Computed values

compound; space group; case; method; remark; net magnetization [μB/atom]
Ni2Co (1 1 0); C2/c; film thickness 10.6 Å; r²SCAN; -; 1.15
Ga3Ti5; I4/mcm; -; r²SCAN; -; 0.43
L12 Pt3Cr (3 1 1); -; film thickness 7.0 Å; vdW-DF-cx; -; 0.70
FeNaGe2O6 pyroxene (1 1 0); -; film thickness 13.1 Å; DFT-LDA; not the ground state; 0.50
AgPd8Fe2; C2/m; -; HSE12; -; 0.85
CoRuSc6 (1 0 0); I4/mmm; film thickness 6.7 Å; GGA-PBEsol; -; 0.06
NbMoTi2O8; C222; -; HSE; -; 0.25
Fe3Al; P63/mmc; (0001) surface, 10.3 Å film; PBEsol+SOC; -; 1.73